Computed values

Zn on Hf's site near the interface of amorphous HfO2 on amorphous InGaZn4O7 (1.1 Å into the amorphous HfO2 from interface 2, at a site bonded to 6 O) was studied in TASK (remark: one site in one model; a metastable level in HSE06; involves a charge at which the stack's own anions bond to each other; the same calculation in HSE06 missed its lab check), where its 0/-1 trap level above the valence band edge of amorphous InGaZn4O7 equals 0.30 eV.
near-interfacial Ga_i defect in an a-Al2O3/a-InGaZn4O7 stack (d = 0.2 Å into a-Al2O3 (interface 1), coordination 4 O for charge +3 and 3 O + 2 Zn for charge +1) was studied in DFT-r2SCAN (remark: one site in one model; a metastable level in HSE06; not converged with the cell's size; the same calculation in HSE06 missed its lab check), where its +2/+1 trap level above the valence band edge of amorphous InGaZn4O7 equals 1.08 eV.